DFT results

Q: What does r²SCAN ΔSCF on r²SCAN+rVV10 geometries give for a C atom (in C12H31AlN3; bonded to 3 H and C; 1.8 Å above the adsorbate-free surface's top heavy atom; one of 3 alike) of reacted Al(NEt2)3 (turned into C12H31AlN3 (with H from the slab, on O)) on α-cristobalite SiO2 (101) with silanol number α_OH = 4.9 nm⁻² (single silanols) (surface concentration Γ = 0.61 nm⁻²) (remark: its lab check passed, but had no case like this; other products may be lower)?
A: The BE(C 1s) relative to E_vac of the surface prior to adsorption (single-line experimental calibration) is 290.69 eV.

Q: What does ωB97M-V with measured sublimation enthalpies and rev-vdW-DF2's formation energy of the solid give for the overall reaction Ni(PF3)4(g) + 2 SiH2Cl2(g) = NiSi2(s) + 4 PF3(g) + 4 HCl(g) (remark: this method missed its lab check)?
A: The 298 K reaction enthalpy is 2.86 eV.